Calculated properties

Formula  Space group  System  Theory  Theoretical energy gap [eV]
AlAu2  -  (110)-oriented slab, about 8 Å thick, with gallium in place of the outermost aluminum  DFT-HSE06  0.00
Pd3In  P63/mmc  (0001) surface, 20.4 Å film  DFT-HSE06  0.00
Sn3InIr2Ca2  Cm  -  DFT-r2SCAN  0.00
TiRh2Sn  Immm  -  SG4  0.00